DFT results

compound, space group, system, theory, longest center-to-vertex distance in the Po coordination polyhedron [Å], strain along the (001) plane normal [%]
PoCl, C2/m, +2.25% equibiaxial strain in (001), r2SCAN+D3(BJ), 3.677, -1.317